Computed values

Te-site Na (Na_Te) (4-fold site) in Ga2Te5 (I4/m) (1 in 20) was studied in HSE06 (remark: doubtful: it includes the strain energy of another functional's geometry), where its energy of substitution equals -0.80 eV.

A (1 0 0)-oriented surface of Al2Pt5Mg (I4/mmm) (4.0 Å film) was studied in HSE12, where its calculated electronic band gap equals 0.00 eV.

Ta-site Nb (Nb_Ta) in Fe4TaHf (F-43m) (12.5% Nb) was studied in PBEsol+DMFT, where its maximum long-time d-shell magnetic moment in the paramagnetic phase equals 0.867 μB and its largest equal-time local magnetic moment of any d shell equals 2.008 μB.

Within PBEsol, a (1 0 1)-oriented surface of ZnRh3Cr2 (P4/mmm) (8.5 Å film) is found to have a surface energy per unit area of 2.48 J m⁻².

Neutral interstitial Al (Al_i) in Al12V (Im-3) (52-atom cell, Al-rich) was studied in LDA (remark: doubtful: it includes the strain energy of another functional's geometry), where its defect formation energy equals 1.18 eV.

Within r2SCAN, ZrHf3C2N2 (C2/m) is found to have a unit-cell edge length a of 10.79 Å, a lattice parameter b of 3.255 Å and a c lattice constant of 5.638 Å.

A (1 0 0)-oriented surface of FeTlSe2 (C2/m) (15.4 Å film) was studied in r2SCAN (remark: not the ground state; doubtful), where its work function equals 4.05 eV.

Si-site Co (Co_Si) in chalcopyrite ZnSiAs2 (I-42d) (1 in 10) was studied in B3PW91 (remark: doubtful), where its calculated largest Eg near the Fermi energy equals 0.886 eV. Measurements on undoped ZnSiAs2 (chalcopyrite, I-42d) find a band gap of 1.74 eV (298 K, pseudodirect).

Sb substituting for Te (site 3 of 3) in HfSnS2Te2 (Cm) (1 in 12) was studied in r2SCAN, where its unit-cell edge length a equals 13.59 Å, its lattice parameter b equals 7.582 Å, its c lattice constant equals 7.880 Å, its average of the 3 shortest interatomic distances from the doping site equals 3.022 Å and its relative change in volume per atom equals 2.326 %.

The (110) surface of Y8C4Bi (C2/m) (10.4 Å film) was studied in HSE06, where its DOS near EF (about ±0.2 eV) equals 0.527 states/eV per atom.

A neutral Ca-on-Ir antisite defect (Ca_Ir) in Ir2CaBaN2 (P-4m2) (24-atom cell) was studied in BLYP, where its DOS near EF (about ±0.4 eV) equals 0.374 states/eV per atom.

Al-site Si (Si_Al) in Al3NiTa2 (R-3m) (1 in 12) was studied in r2SCAN+SOC, where its energy of substitution equals -0.39 eV.

Within r2SCAN, Ti-site Mn (Mn_Ti) in CoTiSi (P-62m) (1 in 9) is found to have a unit-cell edge length a of 5.984 Å, a c lattice constant of 3.677 Å, an average of the 15 shortest interatomic distances from the doping site of 2.786 Å and a relative change in volume per atom of -0.508 %.

A neutral Ag vacancy (V_Ag) in AgKRbP (Amm2) (32-atom cell, from the pure elements) was studied in LDA (remark: doubtful: it includes the strain energy of another functional's geometry), where its defect formation energy equals 1.58 eV.

The (100) surface of Ni7GaP2 (I4/mmm) (3.6 Å film) was studied in r2SCAN+rVV10, where its work function equals 4.81 eV.

The (110) surface of BaCuMnSe3 (Cmcm) (3.8 Å film) was studied in r2SCAN+rVV10 (remark: doubtful: it includes the strain energy of another functional's geometry), where its surface energy per unit area equals 0.53 J m⁻².